crystal & system & theory & remark & result \\
\hline
dissociation of adsorbed NO into adsorbed N and O on Rh(111) & - & RPBE//rev-vdW-DF2 & not checked against measurements & reaction energy (each species adsorbed separately) -0.71 eV \\
the reaction C2H4* → 2 CH2* on Ru(10-11) & - & RPBE//rev-vdW-DF2 & not checked against measurements & reaction energy (each species adsorbed separately) -0.23 eV \\
Mo(110) at a terrace loading of 0.9 O/nm² & etch step *MoO + *O → MoO2(g) (the Mo is an adatom, and takes O from the terrace), 1.12 nm² cell & RPBE//r2SCAN+rVV10 & not checked against measurements; its electronic state is in doubt & reaction energy (to the adsorbed product in its lowest form found) 0.03 eV \\
dissociation step *CHCHCCCHCHC → *CCHCHC + *CHCHC on the (211) facet of Ir & - & RPBE//rev-vdW-DF2 & not checked against measurements & reaction energy (each species adsorbed separately) -0.84 eV \\
ligand dissociation over Si-terminated Mo$_{5}$Si$_{3}$(110) (*Mo(N(CH$_{3}$)$_{2}$) → *Mo + *N(CH$_{3}$)$_{2}$) & - & rev-vdW-DF2 & this method puts whole depositions too far uphill & reaction energy (each species adsorbed separately) 0.37 eV \\
the reaction OH* → H* + O* on Si-terminated tetragonal MoSi2(112) precovered with 14.5 O per nm² & 1.24 nm² cell & RPBE//rev-vdW-DF2 & not checked against measurements; the surface itself rearranges; the layer rearranges into a lower form than its reference; the layer has a lower arrangement that the search missed; may include a further rebuilding of the surface & reaction energy (each species adsorbed separately) -0.29 eV \\
pristine W(110) & reaction HfCp(NMe2)3 → C11H22HfN3* + H* (by C-H scission; HfCp(NMe2)3 = (cyclopentadienyl)tris(dimethylamido)hafnium) at a full inhibitor layer of ethanethiol (bound by EtSH → C2H5S* + ½ H2; 6.1 per nm²), less one molecule per cell,, 1.48 nm² cell & rev-vdW-DF2//r2SCAN+rVV10 & not checked against measurements; a product has no bond to the surface, and might desorb & reaction energy (from the separated reactants to the adsorbed products) 0.11 eV \\
CCHCHCHCHO + O → CCHCHCHCO + OH reaction with all species adsorbed on Ni(111) & - & r2SCAN+rVV10//rev-vdW-DF2 & not checked against measurements & reaction energy (each species adsorbed separately) -0.16 eV \\
CH$_{2}$OH* ⟶ CHOH* + H* at the Si-terminated (011) facet of RhSi (MnP structure type, lattice constants b < a < c) & - & r2SCAN+rVV10//rev-vdW-DF2 & not checked against measurements & reaction energy (each species adsorbed separately) 0.36 eV \\
decomposition of a surface-bound C6 chain to 2 CCC adsorbates on silicon-terminated Mo$_{3}$Si(110) & chain-C6: a chain of bare carbon atoms & r2SCAN+rVV10//rev-vdW-DF2 & not checked against measurements & reaction energy (each species adsorbed separately) 0.73 eV \\
loss of one I atom from adsorbed AlH$_{3}$I to the Cu(111) surface, leaving AlH$_{3}$* and I* & - & RPBE//rev-vdW-DF2 & this method puts whole depositions too far uphill; a bond is so stretched that an adsorbate may be little more than its pieces & reaction energy (each species adsorbed separately) -0.10 eV \\
pristine rutile TiO$_{2}$(110) & etch step *Ti + *OH + HCl(g) → *Ti-Cl + H2O(g) (HCl turning OH into H2O; once the site has reacted with 1 HCl), 1.15 nm² cell & HSE06-D3(BJ)//r2SCAN+rVV10 & not checked against measurements; sensitive to the slab's thickness & reaction energy (from the separated reactants to the separated products) 0.69 eV; reaction energy (from the separated reactants to the separated products, at the best site found) 0.12 eV; reaction energy (from the separated reactants to the adsorbed products, before desorption) -1.16 eV \\
Si$_{0.5}$Ge$_{0.5}$(100)-(2×1):H (one H per dimer atom) & etch step (*Si)Si(OH)3 + H2O(g) → *SiH + Si(OH)4(g) (H2O breaking the last Si-Si back bond; once the site has reacted with 2 H2O), at the Si that starts bonded to O at 1.63, O at 1.64, O at 1.65 and Si at 2.36 Å, whose 2.36 Å bond breaks, 1.22 nm² cell & HSE06-D3(BJ)//r2SCAN+rVV10 & not checked against measurements; may include the relief of strain in an etched pit; one random arrangement of the alloy & reaction energy (from the separated reactants to the separated products) -0.93 eV; reaction energy (from the separated reactants to the adsorbed products, before desorption) -1.42 eV; desorption energy of the gaseous product 0.49 eV \\
Si(100)(2×1)-H, one H atop each dimer atom & etch step (*Ge)(*Si)(*SiH)SiH + H(g) → (*Ge)(*Si)SiH2 + *SiH• (H• breaking the Si-Si dimer bond; Ge in place of one of the site's Si neighbours), 1.18 nm² cell & r2SCAN+rVV10 & not checked against measurements & reaction energy (from the separated reactants to the product) -1.31 eV \\
Cu$_{2}$O(100) with 5.6 bridging OH/nm² (model of native copper oxide) & reaction AcOH → OAc* + H* (by O-H scission; AcOH = acetic acid), 1.43 nm² cell & rev-vdW-DF2//r2SCAN+rVV10 & not checked against measurements & reaction energy (from the separated reactants to the adsorbed products) -0.37 eV \\
the reaction CH2CHCH2* → CH2CHCH* + H* on Al/Ni-terminated NiAl(110) & - & RPBE//rev-vdW-DF2 & not checked against measurements & reaction energy (each species adsorbed separately) 0.43 eV \\
non-crystalline HfO$_{2}$ with 6.7 surface OH groups per square nanometer & reaction Hf(NEtMe)4 → HfC12H32N4(H)* (in which the surface's O-H bond parts, with what it took from the surface in brackets; Hf(NEtMe)4 = tetrakis(ethylmethylamido)hafnium) at a full inhibitor layer of (dimethylamino)trimethylsilane (bound by SiMe3(NMe2) + H* → SiC3H9* + C2H7N; 2.5 per nm²), less one molecule per cell,, 1.19 nm² cell & HSE06-D3(BJ)//r2SCAN+rVV10 & not checked against measurements; a product has no bond to the surface, and might desorb; one patch of a glass that a learned potential made & reaction energy (from the separated reactants to the adsorbed products) -1.16 eV \\
formation of SiI$_{2}$* and an adsorbed iodine atom from SiI$_{3}$* on silicon-terminated C49-type TiSi$_{2}$(021) (Miller indices for a < c < b) & - & rev-vdW-DF2 & not checked against measurements; the surface itself rearranges; an adsorbate has partly split & reaction energy (each species adsorbed separately) -0.77 eV \\
methylated a-SiO$_{2}$ (SiOCH model) with 2.8 Si-CH$_{3}$ and 1.4 OH per nm² & reaction [CHO2]* + Ru(EtCp)2 → EtCp* + [CHO2]Ru(EtCp) (Ru(EtCp)2 = bis(ethylcyclopentadienyl)ruthenium) at a full inhibitor layer of HCOOH (bound by HCOOH + OH* → CHO2* + H2O; 1.4 per nm²), less one molecule per cell,, 1.45 nm² cell & HSE06-D3(BJ)//r2SCAN+rVV10 & not checked against measurements; one patch of a glass that a learned potential made; the slab may have a lower form & reaction energy (from the separated reactants to the adsorbed products) 1.96 eV; reaction energy (from the separated reactants to the separated products) 2.93 eV \\
reaction Ta((CH3)3CN)(N(CH3)2)(NH)* → Ta((CH3)3CN)(NH)* + N(CH3)2* on N-terminated ε-TaN(10-11) & - & r2SCAN+rVV10//rev-vdW-DF2 & this method puts whole depositions too far uphill & reaction energy (each species adsorbed separately) 0.34 eV \\
the reaction Co(acac)* + H* → Co* + Hacac* on Si-terminated CoSi2(111) & Hacac: acetylacetone (enol), acac: acetylacetonate & r2SCAN+rVV10//rev-vdW-DF2 & this method puts whole depositions too far uphill & reaction energy (each species adsorbed separately) 0.24 eV \\
non-crystalline Al$_{2}$O$_{3}$ with 7.2 surface OH groups per square nanometer & reaction [C2H5O]* + Mo(PhEt)2 → [C2H5O]Mo(PhEt)* + PhEt (Mo(PhEt)2 = bis(ethylbenzene)molybdenum) at a full inhibitor layer of ethanol (bound by EtOH + OH* → C2H5O* + H2O; 5.4 per nm²), less one molecule per cell,, 1.11 nm² cell & rev-vdW-DF2//r2SCAN+rVV10 & not checked against measurements; one patch of a glass that a learned potential made; the separated products may be too high; the slab has a lower form & reaction energy (from the separated reactants to the separated products) 2.12 eV \\
the reaction NH2* + O* → NH* + OH* on Si-terminated TaSi2(10-12) & - & optB88-vdW//rev-vdW-DF2 & not checked against measurements; the surface itself rearranges & reaction energy (each species adsorbed separately) 0.51 eV \\
amorphous Ta2O5 with 4.7 OH per nm² & reaction O-H* + MoOCl4 → O-MoOCl3* + HCl, 1.27 nm² cell & HSE06-D3(BJ)//r2SCAN+rVV10 & not checked against measurements; one patch of a glass that a learned potential made; other bonds change too; the slab has a lower form & reaction energy (from the separated reactants to the adsorbed products) -2.16 eV; reaction energy (from the separated reactants to the separated products) -1.65 eV; desorption energy of the gaseous product 0.51 eV \\
reaction Ti(CH3CH(CH2)CH3)(N(CH3)2)2Cl* + H* → Ti(N(CH3)2)2Cl* + CH3CH(CH3)CH3* on Al-terminated γ-TiAl(110) & - & rev-vdW-DF2 & this method puts whole depositions too far uphill & reaction energy (each species adsorbed separately) -0.49 eV \\
amorphous SiO$_{2}$ (OH/Si = 1/6, modeled as Si$_{36}$O$_{75}$H$_{6}$) & reaction Si-O + NH3 → Si-NH2 + H-O of one molecule with one Si-O bond, at one 1.64 Å bond picked for a low transition state, with the attacked Si bonded to 4 O, and the leaving O to 2 Si at an angle of 120° to the bond & PBE0-D3(BJ) on r2SCAN+rVV10 geometries & the same calculation in r2SCAN+rVV10 missed its lab check on reaction energies; the glass is a bond-switching model & reaction energy (from the free gas and the empty glass, negative if favourable) -0.03 eV \\
cyclo[C(CH)CHCHCHCH]* isomerization to CHCHCHCHCCH* over Si-terminated PtSi(011) (indexed with b < a < c) & - & r2SCAN+rVV10//rev-vdW-DF2 & not checked against measurements & reaction energy (each species adsorbed separately) 0.27 eV \\
bare GaN(10-10) slab with one Al replacing the nearest like top-layer atom that is not bonded to the active site & reaction NH3(g) → NH2* + H* (dissociative adsorption; NH2 goes to the Ga atom and H to the N atom) at two bonded surface atoms (bare Ga and bare N), 1.32 nm² cell & RPBE//r2SCAN+rVV10 & not checked against measurements & reaction energy (from the separated reactants to the product) -1.52 eV \\
the reaction SiBrCl2* → SiBrCl* + Cl* on Si-terminated tetragonal WSi2(112) & - & r2SCAN+rVV10//rev-vdW-DF2 & not checked against measurements & reaction energy (each species adsorbed separately) -0.49 eV \\
reaction Al(N(CH3)2)3* → Al(N(CH3)2)2* + N(CH3)2* on Al-terminated Al3Ti(110) & - & rev-vdW-DF2 & this method puts whole depositions too far uphill & reaction energy (each species adsorbed separately) -0.44 eV \\
bond-breaking step that turns adsorbed AlHI into adsorbed AlH plus iodine adatom on Al/Co-terminated CoAl(110) & - & r2SCAN+rVV10//rev-vdW-DF2 & this method puts whole depositions too far uphill; the slab's lower magnetic state isn't used & reaction energy (each species adsorbed separately) -0.05 eV \\